Simulation summary

Calculations on W$_{2}$HfSnS$_{8}$ [C2/m] with r2SCAN (remark: doubtful: the cell and its end members may not have kept one structure) yield a ΔE$_{mix}$ vs. Imma WSnS$_{4}$ and Imma WHfS$_{4}$ of -6.763 meV atom⁻¹.